Calculated properties

compound & case & theory & remark & result \\
\hline
Al-terminated θ-CuAl2(110) / 4 atomic planes of W2N (fcc metal with ordered N in half of its octahedral holes)(001) / Al-terminated θ-CuAl2(110) junction & stacking sequence from the bottom, 5:6:5 surface-cell match, coherency strain at most 3.7%, relative azimuthal rotation of close-packed rows between neighbours 16° then 16° & RPBE & the same calculation in r2SCAN missed its lab check; an idealized interface; a lower structure may exist & work of adhesion, W$_2$N and upper CuAl$_2$ 1.71 J m⁻² \\
gaseous [InCl3]2 & name: indium trichloride dimer & PBE0-D3(BJ)//ωB97X-D3(BJ) & not checked against measurements & IE_v 11.03 eV; ionization energy (adiabatic) 10.09 eV; electron affinity (vertical) 1.55 eV; AEA 2.80 eV; anion vertical detachment energy 4.41 eV \\